Q: What does PBEsol give for HgS₃Zn₂ [C2]?
A: The min. optical phonon freq. at Γ (imag. as negative) is 45.60 1/cm, the relative permittivity εr (electronic contribution, averaged over directions) is 8.747, the average lattice thermal conductivity at 300 K is 3.049 W/mK, the κl,avg (300 K, no isotope scattering) is 3.079 W/mK and the polarization-averaged long-wavelength refractive index is 2.958.

Task: estimate the r²SCAN+D3(BJ)-ATM result for BeCdS₄Zn₂ [R3m].
Answer: hole effective mass mh* harmonically averaged over directions 0.575 m_0

Q: What does PBEsol give for BiK₂S₃SeY [Pm]?
A: The volume per atom is 26.6 A^3/atom.

Task: estimate the HSE06 result for Cr₃V₂ [I4/mmm] (under biaxial strain of +0.5% in the (110) plane).
Answer: DOS within ~0.2 eV of EF 0.529 states/eV per atom, strain energy Es 0.490 meV/atom and half-trace of the in-plane stress tensor (compression negative) 1.453 GPa